DFT results

At the HSE level, Hg substituting for In (site 2 of 2) in TlInBr3 [R3] (1 in 6) shows a calculated largest gap near E$_F$ of 0.432 eV and a calculated highest occupied to lowest unoccupied eigenvalue gap of 0.000 eV. According to r²SCAN, In$_3$Al$_3$GaP$_2$As$_5$ [Cm] has an electron effective mass m* of 0.10 m_0.